Computed values

Crystal; Symmetry; System; Theory; Result
NaCl-type gallium(II) telluride; -; pressure: 6 GPa; optB88-vdW; "electronic density of states near the Fermi level (within about 0.2 eV) 0.376 states/eV per atom; mean Fermi speed 11.94 10⁵ m/s"
NiFe; P42/mmc; started as Pmmm; EAM (force field); E − E(P42/mmc) 0.00 meV per atom
Cs2TlPO4; Imm2; -; QSGW; calculated energy gap 6.8 eV
rutile TaO2; P42/mnm; -1.2% biaxial strain in the (110) plane; PET-MAD-S 1.6 (machine-learned potential); "elastic strain energy 6.378 meV per atom; half-trace of the in-plane stress tensor (compression negative) -7.839 GPa"